Computed values

Crystal	Space group	System	Method	Remark	Result
O vacancy near the interface of HfO2/SiO2 on Si(001) (model 2)	-	1.6 Å into the amorphous SiO2 from interface 3, the second interface of SiO2 with HfO2, at a site bonded to 1 Hf + 2 Si, Fermi level at the VBM of Si, against O2 molecules	HISS	one site in one model; the defect moves or rebonds away from this site; not converged with the cell's size; not checked against measurements	formation energy (charge +2) 6.39 eV
monoclinic HfO$_{2}$	P2$_{1}$/c	(Mg$_{Hf}$ + W$_{Hf}$) complex, charge -1, spin 1/2, about C1 symmetry, nucleus: W with 7 O at 1.86 to 2.22 Å, part of the defect and with the most spin	PBEsol on HSE06 geometries	transition-metal guests' couplings missed their lab check; much of the isotropic part may be the PAW potential's error; the PAW potential made test molecules' isotropic parts too large; the orbital term is left out, and may be large; the isotropic part lacks core polarization	isotropic ¹⁸³W hyperfine coupling a -106 MHz
α-Al$_{2}$O$_{3}$	R-3c	(C$_{Al}$ + Y$_{Al}$) complex, in its lowest form at each charge	DD-r2SCAN	not checked against measurements	relaxation volume (charge -1, Fermi level at the valence band top) 15.1 Å³; relaxation volume (charge -1, Fermi level at the conduction band bottom) 7.1 Å³; slope of the formation energy with tensile biaxial strain in the (001) plane (charge -1, Fermi level at the valence band top) -407 meV/%; slope of the formation energy with tensile strain under uniaxial stress along [100] (charge -1, Fermi level at the valence band top, minimum over orientations) -196 meV/%; slope of the formation energy with tensile strain under uniaxial stress along [100] (charge -1, Fermi level at the valence band top, maximum over orientations) -82 meV/%
quartz (SiO$_{2}$)	P3$_{2}$21	(As$_{Si}$ + Zr$_{Si}$) complex, net spin 0 μB at charge +1 and 1 μB at charge 0	r2SCAN + one-dimensional multiphonon theory with HSE06 coupling	one charge is never the lowest (negative U); one vibration describes it poorly; such values missed their lab check badly, and real capture can be far faster	direct multiphonon capture cross-section at 300 K (hole capture at charge 0) 1.9e-16 cm²
second intermediate in the aqueous cleavage of the Si-O bond of SiF3-OSi(OH)3 (a cluster model of SiO2) by acetic acid	-	3 further explicit waters, etchant at 1 mol/L, associative path; at this point: adduct	B3LYP-D4/C-PCM	-	Si-O distance (bond to the leaving group) 1.752 Å
formation of SnCl and GeH$_{3}$Cl from SnCl$_{2}$ and GeH$_{3}$ via gas-phase abstraction	-	-	ωB97X-D3(BJ)	-	Sn-Cl distance (reacting bond in the first reactant) 2.35 Å; Sn-Cl Mayer bond order (reacting bond in the first reactant) 1.01; Hirshfeld charge on the Sn in the first reactant 0.49 e
clean Mo(110) surface	-	band of the skeletal bend at C bonded to three C and Ru (mixed with the rock of CH3 bonded to C; the highest in wavenumber of 3 such; one mode per cell) at the reacting site after the step Ru(dmbd)(CO)3 → Ru(dmbd)(CO)2* + CO* (dmbd = 2,3-dimethylbutadiene), 1.1 nm² cell	PBEsol	not checked against measurements; the product may have lower forms	infrared intensity (per cell, field normal to the surface) 0.0 km/mol
amorphous In-Ga-Zn oxide (In:Ga:Zn = 1:3:6)	-	Ga atom (bonded to 4 O; 2.94 Å from the defect) at interstitial H (charge -1; as H on metal; nearest metals Zn at 1.6 Å, Zn at 1.8 Å, Zn at 2.6 Å, Ga at 2.9 Å and Ga at 3.4 Å)	HSE06 on r2SCAN geometries	such values missed their lab check; a learned potential made the glass; usually not the lowest form at this charge; includes a lasting rearrangement of the glass; the sign means little, as η is near 1	quadrupole coupling C_Q of ⁷¹Ga 15.7 MHz
a-Ga$_{2}$O$_{3}$	-	O atom (neighbours Ga at 1.84 Å (which has 4 O), Ga at 1.86 Å (4 O), Ga at 1.98 Å (3 O); 2.16 Å from the defect) at an O vacancy (charge 0; the missing O was bonded to 3 Ga; nearest metals Ga at 1.4 Å, Ga at 1.6 Å, Ga at 2.3 Å, Ga at 3.1 Å and Ga at 3.6 Å)	r2SCAN with half a core hole	such values missed their lab check; a learned potential made the glass	shift of the onset of the O K-edge absorption (relative to the same atom without the defect) -0.31 eV; shift of the centroid of the O K-edge absorption (relative to the same atom without the defect) -0.34 eV
initially bare Cu(110), then modified (added N: 5.6 per nm²)	-	recoil ejection of N from the surface, kick along the outward normal to the N atom, which has 4 N-Cu bonds to the surface and is outermost, 0.72 nm² cell at 0 K, one trajectory after a recoil of 5.747 eV	r2SCAN molecular dynamics	-	force pulling the N back (at 6.21 fs) 2.99 eV/Å; force pulling the N back (at 13.36 fs) 3.54 eV/Å; force pulling the N back (at 21 fs) 2.82 eV/Å; force pulling the N back (at 34.05 fs) 1.05 eV/Å; force pulling the N back (at 50.71 fs) 0.58 eV/Å; force pulling the N back (at 73.17 fs) 0.24 eV/Å
InGaZnO$_{4}$ (amorphous, quench rate = 3 K/ps)	-	Zn atom (bonded to 4 O; 3.89 Å from the defect) at an O vacancy holding one H (charge -1; as H on metal; the missing O was bonded to 2 In and 2 Zn; nearest metals In at 1.7 Å, Zn at 1.9 Å, In at 2.1 Å, Zn at 2.4 Å and Ga at 3.4 Å)	r2SCAN	such values missed their lab check; a learned potential made the glass; it may ionize in a larger cell; metals trap two of the electrons, and in HSE06 such forms are almost never as stable as charge +1	quadrupole coupling C_Q of ⁶⁷Zn 12.4 MHz; field-gradient asymmetry η 0.40
pristine TiN(100)	-	one impact of a neutral 25 eV Ar atom, incident along the normal, aimed at a point 0.1 Å from the middle of the widest gap between the top atoms, on a line that passes 1.40 Å from N at the top and 1.58 Å from N at the top, slab at 0 K, at the moment of the greatest force on the projectile	r2SCAN+rVV10 on r2SCAN geometries	not checked against measurements; one trajectory, not a mean	potential energy (relative to the slab at rest and the projectile far away) 14.36 eV